First-principles data

| crystal | symmetry | case | theory | remark | result |
|---|---|---|---|---|---|
| As<sub>4</sub>Ga<sub>2</sub>In<sub>5</sub>P<sub>3</sub> | No. 160 | - | Hartree-Fock | - | calculated band gap E<sub>g</sub> 5.85 eV |
| AlNbNi<sub>2</sub> | No. 194 | - | HSE | - | DOS near E<sub>F</sub> (about ±0.2 eV) 0.400 states/eV per atom |
| In₂GaAlSb₃P | Cm | - | WC | doubtful: it includes the strain energy of another functional's geometry | ΔH<sub>f</sub> -0.12 eV/atom |
| ScAgTe2 | P-421m | - | HSE | - | calculated band gap E<sub>g</sub> 1.04 eV |
| C<sub>4</sub>Nb<sub>3</sub>Ta | No. 221 | - | HSE | - | incompressibility 338 GPa |
| LuBiO4 | C2/c | - | GGA-PBEsol | doubtful | mean clamped-ion dielectric constant 7.374; direction-averaged n(0) 2.716 |
| MgPt<sub>2</sub>Zn<sub>3</sub> | No. 191 | - | r²SCAN | - | lowest optical phonon frequency at Γ (imaginary shown as negative) 49.19 1/cm |
| LiNaO<sub>4</sub>SiSr | No. 82 | - | r²SCAN | - | unit-cell parameter a 5.348 Å; unit-cell edge length c 6.671 Å; density 3.649 g/cm3; nearest-neighbor distance averaged over all atoms 1.879 Å; shortest Si nearest-neighbour distance 1.644 Å; longest Si–neighbour distance in the first coordination sphere 1.644 Å |
| TeZr | No. 129 | -1.2% isotropic strain within the (001) plane | LDA | - | lowest optical phonon frequency at Γ (imaginary shown as negative) 73.05 1/cm |
| AlCu<sub>2</sub>Ni<sub>2</sub> | No. 139 | +2% isotropic strain within the (001) plane | r²SCAN | - | unit-cell parameter a 2.852 Å; unit-cell edge length c 14.01 Å; density 7.912 g/cm3; nearest-neighbor distance averaged over all atoms 2.442 Å; shortest Al nearest-neighbour distance 2.446 Å; longest Al–neighbour distance in the first coordination sphere 2.446 Å |
| AuHf<sub>2</sub>V | No. 123 | lattice fixed to that of Ti<sub>2</sub>VAu | r²SCAN | - | ab-plane ρ × λ 7.216 10⁻¹⁶ Ω m²; ρλ product along [001] 9.535 10⁻¹⁶ Ω m² |
| AlGaO<sub>12</sub>W<sub>2</sub>Y<sub>2</sub> | No. 147 | - | PET-OMAD-S (machine-learned potential) | without LO-TO splitting | ω<sub>max</sub>(Γ) 892 1/cm |
| VIrAl2 | P4/mmm | - | PET-OMAD-S (machine-learned potential) | without LO-TO splitting | ω<sub>max</sub>(Γ) 395 1/cm |
| F<sub>6</sub>SrTi | No. 166 | -1.5% isotropic strain within the (0001) plane | r²SCAN | - | relative change in the (0001) interplanar spacing 0.824 % |
| HgF | I4/mmm | - | r2SCAN+rVV10 | - | lowest optical phonon frequency at Γ (imaginary shown as negative) 44.43 1/cm |
| KRbSrCd2S4 | Cm | - | GGA-PBEsol | - | average volume per atom 27.3 A^3/atom |